Calculated properties

Si3GeO8 (Pmmm); DD-r2SCANH; calculated band gap: 8.08 eV
Li3Cl2At (Imm2, no. 44), -1.2% biaxial strain in the (001) plane; PBEsol; static dielectric constant: 5.7
tantalum arsenide (P-62m, no. 189); r2SCAN+D3(BJ); density of states within about 0.2 eV of the Fermi level: 0.389 states/eV per atom
Cd3TeS2 (C2, no. 5); PBEsol; mean distance from Te to its 4 nearest neighbours: 2.853 Å; mean distance from S to its 4 nearest neighbours: 2.568 Å
La7Zn (Fm-3m, no. 225); WC (remark: doubtful); density of states within about 0.2 eV of the Fermi level: 1.124 states/eV per atom
Nb4InC2S (P-6m2, no. 187); r2SCAN-L; formation energy: -0.72 eV per atom
rock-salt SrO (Fm-3m); GW (G₀W₀@r2SCAN); calculated smallest direct gap: 5.307 eV [experimental value: smallest direct gap 5.79 eV (NaCl type, single crystal, 2 K, direct gap at X point)]
MgBi2F8 (C2/m, no. 12); PET-MAD-S 1.6+D3(BJ) (machine-learned potential); bulk modulus: 76 GPa